When Mn2BiCaO6 (Pmn21, #31) is calculated with DFT-HSE06, the sizes of the largest moments within atomic spheres (Mn) is 3.16 μB.

When Ba3Na4P4 (Immm, #71) is calculated with r²SCAN+rVV10, the hole mass (along b) is 0.35 m_e, the hole mass (along a) is 0.76 m_e and the hole mass (along c) is 3.1 m_e.

We ran DFT-HSE06 on NiCeF6 (Fm-3m, #225) and found that its computed least direct gap is 3.25 eV.

When VCaF5 (P21/c, #14) is calculated with r²SCAN+U, the electrons per atom (filled shells, V 3d) is 2.9, the band centre from the valence band top (filled shells, V 3d) is -2.26 eV, the electrons per atom (filled shells, F 2p) is 5.7 and the band centre from the valence band top (filled shells, F 2p) is -4.69 eV.